1. RuO4 on clean β-Si3N4(0001), molecularly adsorbed at 0.67 per nm²: r2SCAN+rVV10 (remark: not checked against measurements; not fully relaxed; the surface is metastable, as it has a lower form) adsorption energy (negative if bound) -6.54 eV
2. gas-phase oxidative addition RhCp + SiHCl3 → RhH(SiCl3)Cp: CCSD(T)//ωB97X-D3(BJ) (remark: the same calculation in ωB97M-V missed its lab check on transition metals' reaction enthalpies; an atom bridges the metal and another atom in the product) reaction enthalpy at 298 K -236.8 kJ/mol
3. amorphous indium gallium oxide with an atomic In:Ga ratio of 1:2, O atom (neighbours Ga at 1.88 Å (which has 5 O), In at 2.11 Å (6 O), In at 2.14 Å (6 O), In at 2.43 Å (6 O)), quenched, defect-free, sample ID 4, 1 eV broadening applied, energy calibrant: measured ZnO peak: r2SCAN with half a core hole (remark: not checked against measurements; a learned potential made the glass) peak cross-section of the O K-edge absorption (1st of 4 peaks) 1.12 Mb, peak cross-section of the O K-edge absorption (2nd of 4 peaks) 1.06 Mb, peak cross-section of the O K-edge absorption (3rd of 4 peaks) 0.86 Mb, peak cross-section of the O K-edge absorption (4th of 4 peaks) 0.60 Mb
4. cubic BP, Bi_{B} defect: r2SCAN with HSE06 band edges (remark: a further charge may be stable) highest stable charge 2 e, lowest stable charge 0.00 e